Calculated properties

1. (010) Cu2CdGeS3Se surface (#8), 3.9 Å film: DFT (r2SCAN) conduction band minimum below the vacuum level 4.01 eV
2. (100) CdZn2SeTe2 surface (#119), 6.4 Å film: DFT (r2SCAN) conduction band minimum below the vacuum level 3.73 eV
3. (100) magnesium sulphide surface (#136), 10.2 Å film: revTPSS conduction band minimum below the vacuum level 2.92 eV
4. (110) Rb2NaRhF6 surface (#225), 9.0 Å film: DFT (PBEsol) conduction band minimum below the vacuum level 3.51 eV
5. Mg2Zn2S3Te (Cm), (010) surface, 6.0 Å film: DFT (r2SCAN) conduction band minimum below the vacuum level 3.09 eV
6. (010) Ge2Si2C surface (#8), 3.6 Å film: DFT (r2SCAN) conduction band minimum below the vacuum level 4.19 eV
7. RuSe2 (C2/m), sheet, 1 layer: rVV10 conduction band minimum below the vacuum level 4.51 eV
8. (010) RbC surface (#62), 4.7 Å film: DFT (PBEsol) conduction band minimum below the vacuum level 0.52 eV